We ran LAK ΔSCF on r2SCAN geometries on a Ga atom (with a share of the trapped electrons; neighbours O at 1.88, 1.89 and 1.92 Å; nearest metal In at 2.74 Å; 1.74 Å from the defect) at an O vacancy (charge 0; the missing O was bonded to 1 In, 1 Ga and 2 Zn; nearest metals In at 1.7 Å, Ga at 1.7 Å, Zn at 2.4 Å, Zn at 2.8 Å and In at 3.6 Å) in glassy InGaZnO4 (remark: not checked against measurements; a learned potential made the glass) and found that its Ga 2p core-level binding energy shift relative to the Ga average in the defect-free film is -0.44 eV.